Computed values

KLaTi₂O₆ in Amm2 was studied in RPBE (remark: doubtful), where its m_h* (harmonic average over directions) equals 1.267 m_0.
Within LDA, ordered Ge₁.₅Si₁.₅N₄ in Imm2 (+3% (001) biaxial strain) is found to have a m_h* (harmonic average over directions) of 0.731 m_0, a strain energy of 23.78 meV per atom and a mean in-plane stress σ_∥ (positive = tensile) of 13.57 GPa.
Within r2SCAN, ZnPbSeTe in P3m1 is found to have a m_h* (harmonic average over directions) of 0.418 m_0.
CaSb₂TiS₆ in R3 was studied in PBEsol, where its m_h* (harmonic average over directions) equals 0.540 m_0.
Within PW91, cubic PbHfO3 in Pm-3m (remark: doubtful) is found to have a m_h* (harmonic average over directions) of 1.695 m_0.
Within rSCAN, YAl₅N₆ in P3̄m1 (same cell size and shape as YGa₅N₆) is found to have a m_h* (harmonic average over directions) of 0.473 m_0.
Within WC, ordered Sc₀.₇₅In₀.₂₅N in R3̄m ([0001] axis strained uniaxially by +1.6%) is found to have a m_h* (harmonic average over directions) of 0.401 m_0.
ordered Si₀.₅Ge₀.₅O₂ in P2₁/c ((001) in-plane biaxial strain of +2.25%, no out-of-plane cell relaxation) was studied in r2SCAN, where its m_h* (harmonic average over directions) equals 1.350 m_0, its strain energy equals 14.95 meV per atom and its mean in-plane stress σ_∥ (positive = tensile) equals 12.41 GPa.
ordered MoS₀.₂₅Se₁.₇₅ in Pm ((001) in-plane biaxial strain of +3%, no out-of-plane cell relaxation) was studied in LDA, where its m_h* (harmonic average over directions) equals 0.795 m_0.
Within LDA, Ga3Al2BN6 in Cm is found to have a m_h* (harmonic average over directions) of 0.776 m_0.
S (sulfur) in P3₂21 was studied in vdW-DF-C09, where its m_h* (harmonic average over directions) equals 1.506 m_0.
Within r2SCAN, ZrSi₄GeN₈ in I4̄ ((001) in-plane biaxial strain of +1.6%, no out-of-plane cell relaxation) (remark: doubtful) is found to have a m_h* (harmonic average over directions) of 2.079 m_0.
Within PBE+D3(BJ), HfZrSn₂S₈ in Pm (-2% (001) biaxial strain) is found to have a m_h* (harmonic average over directions) of 0.589 m_0, a strain energy of 5.375 meV per atom and a mean in-plane stress σ_∥ (positive = tensile) of -1.958 GPa.
BaSrHf₂O₆ in P4/mmm (+2.25% shear, axes [001] and [110]) was studied in PBE (remark: doubtful), where its m_h* (harmonic average over directions) equals 1.272 m_0.
Sc2GaAl2Sb5 in Cc was studied in PBEsol, where its m_h* (harmonic average over directions) equals 0.382 m_0 and its energy per atom referenced to the Imm2 atomic arrangement equals 2.850 meV per atom.
Within PBEsol, CdZn4Te5 in R3m is found to have a m_h* (harmonic average over directions) of 0.222 m_0.